| Compound | Symmetry | Case | Theory | Remark | Result |
|---|---|---|---|---|---|
| orthorhombic Ni₅PdPtFe | Pmmm, orthorhombic | Pt(Pd)⁰ defect, supercell size: 32 atoms | DFT-r2SCAN | - | mean outward shift of the defect site's first shell of neighbours -0.002 Å; largest shift of a host atom 0.012 Å |
| monoclinic Ni₆Fe₅Si | C2/m, monoclinic | V(Ni)⁰ defect (next to 7 Fe, 4 Ni and 1 Si), supercell size: 24 atoms | DFT-PBEsol | - | mean outward shift of the defect site's first shell of neighbours -0.026 Å; largest shift of a host atom 0.080 Å |
| triclinic Ga₅InP₃Sb₃ | P1, triclinic | Sb(Ga)⁰ defect (site 2 of 5), supercell size: 24 atoms | DFT-r2SCAN | - | mean outward shift of the defect site's first shell of neighbours 0.250 Å; largest shift of a host atom 0.871 Å |
| tetragonal GaZrSe | P4/nmm, tetragonal | Ga(Zr)⁰ defect, supercell size: 24 atoms | DFT-r2SCAN | - | mean outward shift of the defect site's first shell of neighbours 0.089 Å; largest shift of a host atom 0.178 Å |
| orthorhombic Hg₃CdS₂Te₂ | Amm2, orthorhombic | S(Hg)⁰ defect (site 2 of 2), supercell size: 32 atoms | DFT-PBEsol | - | mean outward shift of the defect site's first shell of neighbours -0.031 Å; largest shift of a host atom 0.924 Å |
| rhombohedral PrBa₂SbO₆ | R3̄, rhombohedral | Ba(Pr)⁰ defect, supercell size: 40 atoms | DFT-PBEsol | - | mean outward shift of the defect site's first shell of neighbours 0.153 Å; largest shift of a host atom 0.232 Å |
| cubic Ti₄P₃ | I4̄3d, cubic | V(Ti)⁰ defect, supercell size: 28 atoms | DFT-r2SCAN | - | mean outward shift of the defect site's first shell of neighbours -0.023 Å; largest shift of a host atom 0.099 Å |
| tetragonal Li₂NaKS₂ | P4mm, tetragonal | V(S)⁰ defect (site 2 of 2), supercell size: 24 atoms | DFT-r2SCAN | - | mean outward shift of the defect site's first shell of neighbours 0.041 Å; largest shift of a host atom 0.099 Å |
| Nb2RhCo | P4/mmm | neutral Co vacancy, 32-atom cell | DFT-r2SCAN | - | mean outward shift of the defect site's first shell of neighbours 0.004 Å; largest shift of a host atom 0.123 Å |
| monoclinic Zn₂Hg₂SeTe₃ | Pm, monoclinic | V(Zn)⁰ defect (site 2 of 4), supercell size: 32 atoms | DFT-r2SCAN | - | mean outward shift of the defect site's first shell of neighbours -0.073 Å; largest shift of a host atom 0.280 Å |
| tetragonal CdBa₂H₆ | I4/mmm, tetragonal | V(H)⁰ defect (2-fold site), supercell size: 36 atoms | DFT-PBEsol | - | mean outward shift of the defect site's first shell of neighbours -0.061 Å; largest shift of a host atom 0.103 Å |
| tetragonal Ni₄Co₅ | I4/mmm, tetragonal | V(Co)⁰ defect (next to 6 Co and 6 Ni), supercell size: 27 atoms | DFT-PBEsol | - | mean outward shift of the defect site's first shell of neighbours -0.007 Å; largest shift of a host atom 0.021 Å |
| tetragonal FeMoV₂ | P4/mmm, tetragonal | neutral antisite vanadium on the iron sublattice, supercell size: 32 atoms | DFT-r2SCAN | - | mean outward shift of the defect site's first shell of neighbours 0.016 Å; largest shift of a host atom 0.036 Å |
| orthorhombic ordered Ge₀.₅Si₀.₅O₂ | Pmmm, orthorhombic | V(O)⁰ defect (next to 3 Si), supercell size: 48 atoms | DFT-r2SCAN | - | mean outward shift of the defect site's first shell of neighbours 0.038 Å; largest shift of a host atom 0.229 Å |
| FeCoAl | P3m1 | neutral Fe vacancy (14-fold site), 36-atom cell | DFT-r2SCAN | - | mean outward shift of the defect site's first shell of neighbours -0.034 Å; largest shift of a host atom 0.194 Å |
| hexagonal MoWV₂S₈ | P6̄m2, hexagonal | Mo(V)⁰ defect, supercell size: 36 atoms | r²SCAN+D3(BJ) | - | mean outward shift of the defect site's first shell of neighbours 0.032 Å; largest shift of a host atom 0.034 Å |
| orthorhombic AuCa | Cmcm, orthorhombic | V(Ca)⁰ defect, supercell size: 24 atoms | DFT-r2SCAN | - | mean outward shift of the defect site's first shell of neighbours 0.079 Å; largest shift of a host atom 0.173 Å |
| tetragonal AlGa₂InAs₄ | I4̄, tetragonal | Ga(Al)⁰ defect, supercell size: 32 atoms | DFT-r2SCAN | - | mean outward shift of the defect site's first shell of neighbours 0.003 Å; largest shift of a host atom 0.006 Å |
| tetragonal InY₅Se₄ | I4/m, tetragonal | In(Y)⁰ defect (next to 2 In and 4 Se), supercell size: 30 atoms | DFT-r2SCAN | - | mean outward shift of the defect site's first shell of neighbours 0.061 Å; largest shift of a host atom 0.167 Å |
| trigonal Ni₈Pt₃Nb | P3m1, trigonal | V(Ni)⁰ defect (site 1 of 4), supercell size: 36 atoms | DFT-r2SCAN | - | mean outward shift of the defect site's first shell of neighbours -0.118 Å; largest shift of a host atom 0.146 Å |
| monoclinic AlMg₅Ca₆ | C2/m, monoclinic | V(Mg)⁰ defect (site 3 of 3), supercell size: 24 atoms | DFT-r2SCAN | - | mean outward shift of the defect site's first shell of neighbours 0.006 Å; largest shift of a host atom 0.158 Å |
| triclinic Pd₈MgCa₃ | P1, triclinic | V(Ca)⁰ defect (next to 4 Ca and 12 Pd), supercell size: 36 atoms | DFT-r2SCAN | - | mean outward shift of the defect site's first shell of neighbours -0.062 Å; largest shift of a host atom 0.477 Å |
| orthorhombic Ir₂MnHf | Pmmm, orthorhombic | V(Ir)⁰ defect (site 1 of 2), supercell size: 32 atoms | DFT-r2SCAN | - | mean outward shift of the defect site's first shell of neighbours -0.024 Å; largest shift of a host atom 0.056 Å |
| rhombohedral Al₄CuNi₂Co | R3̄m, rhombohedral | Al(Ni)⁰ defect, supercell size: 32 atoms | DFT-r2SCAN | doubtful: the result may have an error that comes from the set-up or the analysis | mean outward shift of the defect site's first shell of neighbours 0.034 Å |
| rhombohedral PbB₂ZrO₆ | R3̄, rhombohedral | V(B)⁰ defect, supercell size: 30 atoms | DFT-HSE06 | - | mean outward shift of the defect site's first shell of neighbours 0.387 Å; largest shift of a host atom 0.590 Å |
| monoclinic AlSeAt | C2/m, monoclinic | V(At)⁰ defect, supercell size: 36 atoms | rVV10 | - | mean outward shift of the defect site's first shell of neighbours -0.115 Å; largest shift of a host atom 0.217 Å |
| AgSn4Sb5 | I4/mmm | neutral Ag-on-Sn antisite (site 1 of 2), 50-atom cell | DFT-r2SCAN | doubtful: the cells may differ in a second way, such as a distortion that only some of them made, so their differences needn't come from the stated change | mean outward shift of the defect site's first shell of neighbours -0.141 Å; largest shift of a host atom 0.551 Å |
| WTiC2 | Pmm2 | neutral W vacancy, 32-atom cell | DFT-r2SCAN | - | mean outward shift of the defect site's first shell of neighbours 0.168 Å; largest shift of a host atom 0.186 Å |
| Ag2PO4 | I4/mmm | neutral O vacancy, 28-atom cell | DFT-r2SCAN | - | mean outward shift of the defect site's first shell of neighbours -0.206 Å; largest shift of a host atom 0.864 Å |
| tetragonal AlIrO₄ | I4₁md, tetragonal | V(Ir)⁰ defect, supercell size: 48 atoms | DFT-r2SCAN | - | mean outward shift of the defect site's first shell of neighbours 0.114 Å; largest shift of a host atom 0.203 Å |
| tetragonal SnTa₃ | P4/mmm, tetragonal | Ta(Sn)⁰ defect, supercell size: 32 atoms | DFT-r2SCAN | - | mean outward shift of the defect site's first shell of neighbours -0.006 Å; largest shift of a host atom 0.079 Å |
| tetragonal Ru₂NbZr | P4/mmm, tetragonal | Nb(Zr)⁰ defect, supercell size: 32 atoms | DFT-r2SCAN | - | mean outward shift of the defect site's first shell of neighbours 0.075 Å; largest shift of a host atom 0.165 Å |